Computed values

Calculations on the (100) face of NaBeP (space group P4/nmm) (9.4 Å film) with PBEsol yield a surface energy of 0.65 J/m2. Calculations on the (100) face of LaIrPtSi2 (space group P4/nmm) (4.2 Å film) with mBEEF (remark: doubtful: it includes the strain energy of another functional's geometry) yield a surface energy of 1.58 J/m2. With r2SCAN, we obtain for the (11-20) face of Sc2N (space group R-3m) (6.4 Å film) a surface energy of 1.76 J/m2. Calculations on the (001) face of TaW2 (space group C2/m) (18.2 Å film) with N12 (remark: doubtful: it includes the strain energy of another functional's geometry) yield a surface energy of 3.75 J/m2. Calculations on the (11-20) face of Rh2Co5 (space group R-3m) (5.1 Å film) with SevenNet-l3i5 (machine-learned potential) yield a surface energy of 2.20 J/m2. Calculations on the (100) face of K2TlBr3 (space group Immm) (9.3 Å film) with BLYP (remark: doubtful: it includes the strain energy of another functional's geometry) yield a surface energy of 0.14 J/m2. With r2SCAN, we obtain for the (110) face of Mg2Ga2Al3 (space group C2/m) (11.2 Å film) a surface energy of 0.94 J/m2. Calculations on the (010) face of PdTeSe (space group P21/m) (11.7 Å film) with HSE12s (remark: doubtful: it includes the strain energy of another functional's geometry) yield a surface energy of 0.64 J/m2. With PBEsol, we obtain for the (110) face of SrCaMgAsSb (space group Cmc21) (8.7 Å film) a surface energy of 0.92 J/m2. With r2SCAN+SOC, we obtain for the (10-10) face of Au2Cu3In (space group P-62m) (17.0 Å film) (remark: doubtful: it includes the strain energy of another functional's geometry) a surface energy of 0.97 J/m2. With HSE06, we obtain for the (010) face of LaYPd2In4 (space group Amm2) (11.4 Å film) (remark: doubtful: it includes the strain energy of another functional's geometry) a surface energy of 1.09 J/m2. Calculations on the (110) face of RuPdAs (space group F-43m) (12.1 Å film) with HSEsol+SOC (remark: doubtful: it includes the strain energy of another functional's geometry) yield a surface energy of 1.69 J/m2.